DFT results

Compound & Symmetry & System & Theory & Remark & Result \\
\hline
amorphous InGaZnO₄ surface with OH at an areal density of 6.9 nm⁻² & - & B atom (bonded to 3 Cl, and to O of the surface) of intact adsorbed BCl3, coverage 0.86 per nm² & HSE06 ΔSCF on r2SCAN+rVV10 geometries & its lab check passed, but had no case like this; one small patch, and a learned potential made the glass; the surface is metastable, as it has a lower form; a bond of the surface opens & core-level B 1s binding energy (from the vacuum level of the adsorbate-free surface, calibrated to one measured line) 197.51 eV \\
gaseous nBuOH & - & name: 1-butanol & ωB97M-V//ωB97X-D3(BJ) & - & vertical ionization energy 10.39 eV \\
the gas-phase reaction HCl + cyclo[OSiH2OSiH2] → HOSiH2OSiH2Cl & - & second reactant: a molecular model of a siloxane ring of two Si; surface modeled: silica & ωB97X-D3(BJ) & - & reaction entropy at 298 K and 1 bar -97.2 J/(mol K); zero-point contribution to the reaction enthalpy 12.5 kJ/mol \\
amorphous In-Ga-Zn oxide (In:Ga:Zn = 10:1:1) & - & Zn atom (neighbours O at 1.96, 2.04, 2.07, 2.07 and 2.39 Å; nearest metal In at 2.97 Å; 2.18 Å from the defect) at interstitial H (charge +1; as a hydroxyl; nearest metals Zn at 2.2 Å, In at 2.5 Å, In at 2.6 Å, In at 2.7 Å and In at 2.9 Å) & r2SCAN meta-GGA & such values missed their lab check; a learned potential made the glass & quadrupole coupling C_Q of ⁶⁷Zn -15.7 MHz; field-gradient asymmetry η 0.25 \\
interstitial H in amorphous In-Ga-Zn-O with an In:Ga:Zn atomic ratio of 1:2:1 & - & 171-atom sample no. 2 & r2SCAN + transition-state theory & a learned potential made the glass; the activation energy is too high, to judge by measurements & activation energy of the defect's diffusivity (charge +1, 100 to 400 °C) 1.36 eV; log10 of the diffusivity's Arrhenius prefactor in cm²/s (charge +1, 100 to 400 °C) -1.6 \\
gas-phase insertion pathway from HfI₄ + SiH₂ to Hf(SiH₂I)I₃ & - & - & CCSD(T)//ωB97X-D3(BJ) & the same calculation in ωB97M-V missed its lab check on transition metals' reaction enthalpies; the bond is only partly broken in the product & reaction enthalpy at 298 K -142.5 kJ/mol \\
Mo(110) with one threefold-site O atom per two top-layer Mo atoms (2×1 periodicity) & - & C atom (bonded to H and 2 C; one of 2 alike) of intact adsorbed thiophene, coverage 0.89 per nm² & r2SCAN on r2SCAN+rVV10 geometries & - & Bader charge of C (ground state) 0.00 e; Bader charge of C (with the core hole, counting its charge) -1.22 e; adsorbate's gain of Bader electrons with the core hole (which overstates the charge transfer) 0.58 \\
Al/Nb co-substituted HfO₂ (monoclinic, P21/c) with cation fractions of 6.25% and 6.25%, respectively & - & clamped to the polar phase's (001) plane at -2% biaxial strain, in its own lowest orientation, one quasi-random Hf28Al2Nb2O64 cell & r2SCAN+rVV10 & - & mean Born effective charge of Al 3.49 e; mean Born effective charge of Hf 5.15 e; mean Born effective charge of Nb 6.20 e; mean Born effective charge of O -2.56 e \\
alpha-gallium nitride & - & interstitial C atom, with the pure elements as reservoirs & HSE06 hybrid DFT & a lower state may be missing; not checked against measurements & formation energy with Fermi level in mid gap 5.22 eV; most stable charge with Fermi level in mid gap 1 e; formation energy with Fermi level at valence band top (charge +4) 1.39 eV; formation energy with Fermi level at valence band top (charge +2) 2.02 eV; formation energy with Fermi level at valence band top (charge +1) 3.61 eV; formation energy with Fermi level at valence band top (charge 0) 5.97 eV \\
wurtzite-type Al₀.₆₇Sc₀.₃₃N with lanthanum substituted on 16.7% of the cation sites & - & (0001) film at 0% biaxial strain, one quasi-random Al24Sc16La8N48 cell, lowest unconstrained path found for polarization reversal in 48 formula units & r2SCAN meta-GGA & not checked against measurements & switching barrier 33.0 meV per formula unit \\
bare Ru(0001) surface & - & TiCl4 adsorbed, 1.01 nm² cell, gas at 10 Pa & transition-state theory on r2SCAN+rVV10 & - & log10 of the equilibrium fractional coverage by the intact molecule, ignoring reactions (250 °C) 0.0 \\
In-Ga-Zn oxide (amorphous, 1:1:4 metal atomic ratio) & - & In atom (with a share of the trapped electrons; neighbours O at 2.10, 2.11, 2.13 and 2.25 Å; nearest metal Zn at 2.63 Å; 2.04 Å from the defect) at an O vacancy holding one H (charge -1; as H on metal; the missing O was bonded to 1 In and 3 Zn; nearest metals Zn at 1.6 Å, Zn at 1.8 Å, In at 2.0 Å, Zn at 2.1 Å and Zn at 3.5 Å) & r2SCAN meta-GGA & a learned potential made the glass; it may ionize in a larger cell; metals trap two of the electrons, and in HSE06 such forms are almost never as stable as charge +1 & gain of s electrons in the atom's sphere (relative to the same atom without the defect) 0.08 \\
amorphous Si3N4 with 4.3 NH2 and 4.3 NH per nm² & - & MoO2Cl2 adsorbed on a full inhibitor layer of 1,2-ethanedithiol (bound by ethanedithiol + NH2* → C2H5S2* + NH3; 3.4 per nm²), less one molecule per cell,, 1.16 nm² cell & transition-state theory on rev-vdW-DF2//r2SCAN+rVV10 & not checked against measurements; one patch of a glass that a learned potential made; the reference layer relaxed to a lower form; the slab has a lower form; with estimated vibrations & log10 of the rate constant of molecular desorption in s⁻¹ (250 °C) 12.4 \\
amorphous SiO2 with 4.1 OH per nm² & - & reaction [C4H10O2Si]H* + MoCl5 → [C4H10O2Si]MoCl4* + HCl at a full inhibitor layer of butyltrihydroxysilane (bound by Si(nBu)(OH)3 + H* → SiC4H11O2* + H2O; 2.8 per nm²), 1.45 nm² cell & optB88-vdW//r2SCAN+rVV10 & not checked against measurements; one patch of a glass that a learned potential made; the separated products may be too high; the slab has a lower form & reaction energy (from the separated reactants to the separated products) -0.34 eV \\
titanium silicon carbide & P6₃/mmc, hexagonal & migration of the W interstitial & optB86b-vdW on r2SCAN geometries & not checked against measurements & migration barrier (within the (001) plane) 0.56 eV; solution energy at the highest saddle (against bulk W) 3.39 eV \\
Zn-doped GaN (P63mc, 2.78% of Ga sites substituted, 1.2×10²¹ cm⁻³) & - & periodic array of neutral dopants, at the undoped r2SCAN lattice, no spin-orbit coupling & TASK on r2SCAN geometries & not checked against measurements; the mass is rough, as the band is strongly mixed & band velocity relative to the undoped band's (corrected for the array's band folding, at the Fermi surface) 0.94 \\
an isolated pair of neutral Sn and Os atoms & - & lowest electronic state found, positive if the Os end is positive & scalar-relativistic r2SCAN & - & dipole moment (0.9 Å apart) 0.02 D; dipole moment (1 Å apart) 0.63 D; dipole moment (1.1 Å apart) 0.68 D; dipole moment (1.2 Å apart) 0.51 D; dipole moment (1.3 Å apart) 0.25 D; dipole moment (1.4 Å apart) -0.17 D \\
wurtzite-type GaN with lanthanum substituted on 16.7% of the cation sites & - & stress-free, one quasi-random Ga40La8N48 cell, lowest unconstrained path found for polarization reversal in 48 formula units & HSE06 on r2SCAN+rVV10 geometries & not checked against measurements & switching barrier 56.5 meV per formula unit \\
In-Ga-Zn oxide (amorphous, 1:1:2 metal atomic ratio) & - & O atom (bonded to 1 In and 2 Zn at 1.90 to 2.14 Å), defect-free, quenched sample 5 & LAK on r2SCAN geometries & such values missed their lab check; a learned potential made the glass & quadrupole coupling C_Q of ¹⁷O 3.44 MHz \\
the gas-phase reaction Al(CH3CH(CH3)O)(CH3)2 + Si(OCH3)(OSiH3)3 → Al(CH3O)(CH3)2 + Si(OSiH3)3(OCH(CH3)2) & - & second reactant: a molecular model of a methoxy group; surface modeled: silica & collision-limit rate theory on ωB97M-V//ωB97X-D3(BJ) & not checked against measurements; no saddle was found, and the real rate may be far lower; the pair has a much lower bound form, so the molecule may stay on the site instead & log10 of an upper bound on the reaction probability per collision (100 °C, high-pressure limit) -0.8; log10 of an upper bound on the reaction probability per collision (200 °C, high-pressure limit) -0.8; log10 of an upper bound on the reaction probability per collision (300 °C, high-pressure limit) -0.8; log10 of an upper bound on the reaction probability per collision (400 °C, high-pressure limit) -0.8 \\
gas-phase dissociative ionization e⁻ + Cu(NEtMe) → Cu + NEtMe⁺ (rearranged) + 2 e⁻ & - & - & ωB97M-V//ωB97X-D3(BJ) & not checked against measurements & thermochemical threshold energy at 0 K 7.09 eV \\
4-layer MoSe₂ with AbA CaC BcB CbC stacking & - & sites lettered from the bottom, anions in capitals & DFT-LDA & not checked against measurements; the LDA lacks long-range dispersion & interlayer binding energy (per interface) 13.13 meV/Å² \\
free pair of neutral antimony and cesium atoms & - & lowest electronic state found, relative to the separate atoms & scalar-relativistic PBE0 & not checked against measurements & interaction energy (0.8 Å apart) 790.7 eV; interaction energy (0.9 Å apart) 506.7 eV; interaction energy (1 Å apart) 327.7 eV; interaction energy (1.1 Å apart) 217.8 eV; interaction energy (1.2 Å apart) 148.8 eV; interaction energy (1.3 Å apart) 103.7 eV \\
the reaction Sc(MeCp)3(g) + 3/2 [AlI3]2(g) + 3 H2(g) → Al3Sc(s) + 3 cyclo[C(CH2)CHCHCHCH](g) + 9 HI(g) & - & - & rev-vdW-DF2 & this method missed its lab check, putting depositions too far uphill & electronic reaction energy 15.06 eV; reaction free energy with each gas at 1 bar (200 °C) 9.69 eV; reaction free energy with each gas at 1 bar (300 °C) 8.74 eV; reaction free energy with each gas at 1 bar (400 °C) 7.80 eV \\